{"compound": "1T-PtSe2", "space_group": "P-3m1, #164", "system": "wavelength: 633, thickness: 10", "method": "r²SCAN", "flat-surface absorptance averaged over the solar spectrum [%]": 49, "T_vis (daylight, 10 nm thick film) [%]": 23, "width of the spectral range with hyperbolic behavior [eV]": 0.00, "reflectance difference between polarizations at 633 nm [points]": 16}
{"compound": "BaCuBi", "space_group": "P6_3/mmc, #194", "system": "wavelength: 555, thickness: 200", "method": "GGA-PBEsol", "flat-surface absorptance averaged over the solar spectrum [%]": 53, "T_vis (daylight, 200 nm thick film) [%]": 0.00, "width of the spectral range with hyperbolic behavior [eV]": 0.00, "reflectance difference between polarizations at 555 nm [points]": 10}
{"compound": "CoNiSi", "space_group": "Pnma, #62", "method": "r²SCAN", "flat-surface absorptance averaged over the solar spectrum [%]": 43, "T_vis (daylight, 10 nm thick film) [%]": 25, "plasmonic quality factor −ε1/ε2 at 633 nm": 0.00, "633 nm reflectivity [%]": 53, "CIELAB a* − b*": -5.2}
{"compound": "CoB", "space_group": "Pnma", "system": "wavelength: 633, thickness: 10", "method": "GGA-PBEsol", "flat-surface absorptance averaged over the solar spectrum [%]": 40, "T_vis (daylight, 10 nm thick film) [%]": 22, "width of the spectral range with hyperbolic behavior [eV]": 0.00, "reflectance difference between polarizations at 633 nm [points]": 14, "volume-normalized absorption cross-section of a small spherical particle in water, averaged over λ = 400–700 nm [μm² per μm³]": 17.3, "volume-normalized absorption cross-section of a small spherical particle in water, averaged over λ = 700–1350 nm [μm² per μm³]": 2.85}
{"compound": "TiIr3Al2", "space_group": "P-3m1", "method": "r²SCAN", "flat-surface absorptance averaged over the solar spectrum [%]": 52, "T_vis (daylight, 10 nm thick film) [%]": 28, "plasmonic quality factor −ε1/ε2 at 633 nm": 0.00, "633 nm reflectivity [%]": 44, "CIELAB a* − b*": 2.9}